Simulation summary

HISS run on HfZrO4 (hafnium zirconium oxide) [Pc, no. 7], F–H complex (F_O–H_i), O site, 1 Hf + 2 Zr neighbours at a mean 2.11 Å, net moment 1 μB at charge -1 and 0 μB at charge -2 (remark: one charge is never the lowest (negative U); one vibration describes it poorly; from an extrapolated curve; such values missed their lab check) finished: mean number of phonons emitted (Huang–Rhys factor) on relaxing in charge state -2 from the charge -1 geometry = 78
DD-r2SCAN run on wurtzite BeO, interstitial H, total magnetic moment 0 μB for q = +1 and 1 μB for q = 0, metastable configuration at q = +1 (remark: one charge is never the lowest (negative U); one vibration describes it poorly; such values missed their lab check) finished: mean number of phonons emitted (Huang–Rhys factor) on relaxing in charge state +1 from the charge 0 geometry = 20, ħΩ (charge +1, +1/0 configuration coordinate) = 224 meV, mean number of phonons emitted (Huang–Rhys factor) on relaxing in charge state 0 from the charge +1 geometry = 39, ħΩ (charge 0, +1/0 configuration coordinate) = 109 meV, luminescence band width at 0 K for capture of a hole by the defect with charge 0 = 0.81 eV
HSE06 run on zinc-blende ZnSe, vacant Se site, total magnetization (μB): 0 for q = +2, 1 for q = +1 (remark: one charge is never the lowest (negative U); one vibration describes it poorly; such values missed their lab check) finished: mean number of phonons emitted (Huang–Rhys factor) on relaxing in charge state +2 from the charge +1 geometry = 94, ħΩ (charge +2, +2/+1 configuration coordinate) = 11 meV, ħΩ (charge +1, +2/+1 configuration coordinate) = 11 meV, luminescence band width at 0 K for capture of a hole by the defect with charge +1 = 0.28 eV
HISS run on low quartz (SiO2), F–vacancy complex (F_O–Va_O), total magnetic moment 0 μB for q = +3 and 1 μB for q = +2, metastable configuration at q = +3 (remark: one charge is never the lowest (negative U); the pair isn't bound at some charges; an unsure charge correction; one vibration describes it poorly; such values missed their lab check) finished: mean number of phonons emitted (Huang–Rhys factor) on relaxing in charge state +3 from the charge +2 geometry = 82, ħΩ (charge +3, +3/+2 configuration coordinate) = 28 meV, mean number of phonons emitted (Huang–Rhys factor) on relaxing in charge state +2 from the charge +3 geometry = 80, ħΩ (charge +2, +3/+2 configuration coordinate) = 41 meV
HSE06 run on monoclinic ZrO2 [P2_1/c, no. 14], substitutional As on the O site, O site with Zr coordination number 3 and average bond distance 2.09 Å, supercell moment 0 μB for charge +7, 1 μB for charge +6 (remark: it has rearranged away from the named sites; one charge is never the lowest (negative U); an unsure charge correction; one vibration describes it poorly; such values missed their lab check) finished: mean number of phonons emitted (Huang–Rhys factor) on relaxing in charge state +7 from the charge +6 geometry = 61, ħΩ (charge +7, +7/+6 configuration coordinate) = 35 meV, mean number of phonons emitted (Huang–Rhys factor) on relaxing in charge state +6 from the charge +7 geometry = 65, ħΩ (charge +6, +7/+6 configuration coordinate) = 28 meV
HISS run on bixbyite In2O3 [Ia-3, no. 206], substitutional N on the O site, total magnetization (μB): 0 for q = +1, 1 for q = 0 (remark: one charge is never the lowest (negative U); a lower electronic state was found; one vibration describes it poorly; such values missed their lab check) finished: mean number of phonons emitted (Huang–Rhys factor) on relaxing in charge state +1 from the charge 0 geometry = 36, ħΩ (charge +1, +1/0 configuration coordinate) = 63 meV, ħΩ (charge 0, +1/0 configuration coordinate) = 38 meV
DD-r2SCAN run on sinoite (Si2N2O), substitutional F on the O site, total magnetization (μB): 0 for q = +1, 1 for q = 0 (remark: one charge is never the lowest (negative U); one vibration describes it poorly; such values missed their lab check) finished: mean number of phonons emitted (Huang–Rhys factor) on relaxing in charge state +1 from the charge 0 geometry = 49, ħΩ (charge +1, +1/0 configuration coordinate) = 52 meV, ħΩ (charge 0, +1/0 configuration coordinate) = 40 meV, luminescence band width at 0 K for capture of a hole by the defect with charge 0 = 0.64 eV
DD-r2SCAN run on α-quartz GeO2, substitutional Y on the Ge site, total magnetization (μB): 2 for q = +1, 1 for q = 0 (remark: it has rearranged away from the named sites; the same atoms are lower as another defect; the spin is unsure; one vibration describes it poorly; such values missed their lab check) finished: mean number of phonons emitted (Huang–Rhys factor) on relaxing in charge state +1 from the charge 0 geometry = 82, ħΩ (charge +1, +1/0 configuration coordinate) = 16 meV, mean number of phonons emitted (Huang–Rhys factor) on relaxing in charge state 0 from the charge +1 geometry = 99, ħΩ (charge 0, +1/0 configuration coordinate) = 18 meV, emission bandwidth at 0 K for electron capture by a center of charge +1 = 0.45 eV, luminescence band width at 0 K for capture of a hole by the defect with charge 0 = 0.43 eV
HISS run on diamond cubic Si [Fd-3m, no. 227], N–O complex (N_Si–O_i), total magnetization (μB): 0 for q = +1, 1 for q = 0 (remark: one vibration describes it poorly; such values missed their lab check) finished: mean number of phonons emitted (Huang–Rhys factor) on relaxing in charge state +1 from the charge 0 geometry = 8.1, ħΩ (charge +1, +1/0 configuration coordinate) = 32 meV, mean number of phonons emitted (Huang–Rhys factor) on relaxing in charge state 0 from the charge +1 geometry = 36, ħΩ (charge 0, +1/0 configuration coordinate) = 23 meV
r2SCAN run on cubic GaAs, native As interstitial, total magnetic moment 0 μB for q = +1 and 1 μB for q = 0, metastable configuration at q = 0 (remark: one vibration describes it poorly; from an extrapolated curve; such values missed their lab check) finished: mean number of phonons emitted (Huang–Rhys factor) on relaxing in charge state 0 from the charge +1 geometry = 44
DD-r2SCAN run on 4H-SiC, Mg–F complex (Mg_Si–F_i), Si(h) site, total magnetization 0 μ_B (q = -1) and 1 μ_B (q = -2), metastable structure at q = -1 (remark: a lower electronic state was found; one charge is never the lowest (negative U); one vibration describes it poorly; from an extrapolated curve; such values missed their lab check) finished: mean number of phonons emitted (Huang–Rhys factor) on relaxing in charge state -2 from the charge -1 geometry = 110
HISS run on beta-Ga2O3, N–vacancy complex (N_O–Va_Ga), Ga site: 4-fold O coordination, mean distance 1.84 Å, O site: 3-fold Ga coordination, mean distance 1.87 Å, net moment 1 μB (q = +1) and 2 μB (q = 0), metastable geometry for q = +1 (remark: it has rearranged away from the named sites; the same atoms are lower as another defect; one charge is never the lowest (negative U); one vibration describes it poorly; such values missed their lab check) finished: mean number of phonons emitted (Huang–Rhys factor) on relaxing in charge state +1 from the charge 0 geometry = 28, ħΩ (charge +1, +1/0 configuration coordinate) = 95 meV, ħΩ (charge 0, +1/0 configuration coordinate) = 51 meV